| Compound | Symmetry | Theory | Result |
|---|---|---|---|
| hexagonal NdCsS2 | No. 194 | r²SCAN+rVV10 | mean Bader basin volume V_Bader of Cs 36.4 Å³; mean Bader basin volume V_Bader of Nd 19.4 Å³; mean Bader basin volume V_Bader of S 33.6 Å³ |
| monoclinic Al3Ag7 | No. 12 | r²SCAN | mean Bader basin volume V_Bader of Ag 18.6 Å³; mean Bader basin volume V_Bader of Al 11.7 Å³ |
| monoclinic Bi6HfO16P2 | No. 5 | r²SCAN | mean Bader basin volume V_Bader of Bi 18.9 Å³; mean Bader basin volume V_Bader of Hf 9.9 Å³; mean Bader basin volume V_Bader of P 2.9 Å³; mean Bader basin volume V_Bader of O 14.2 Å³ |
| orthorhombic AlGa2Pt2PdZr3 | No. 38 | r²SCAN | mean Bader basin volume V_Bader of Zr 13.7 Å³; mean Bader basin volume V_Bader of Pd 23.2 Å³; mean Bader basin volume V_Bader of Pt 26.4 Å³; mean Bader basin volume V_Bader of Ga 16.2 Å³; mean Bader basin volume V_Bader of Al 8.9 Å³ |